Formula; System; Theory; Remark; Average back-bond ICOHP to Rh before surface modification (bonds that stay intact, surface Rh that receives 1 added Cl) [eV]; Final-state average ICOHP of the unbroken back bonds to Rh of surface Rh atoms having 1 added Cl neighbours [eV]
initially bare Rh(111), after adsorbing 4.0 Cl per nm²; 0.75 nm² cell; r2SCAN+rVV10; "from a provisional projection; r2SCAN+rVV10's magnetism here may be an artefact"; -1.27; -1.21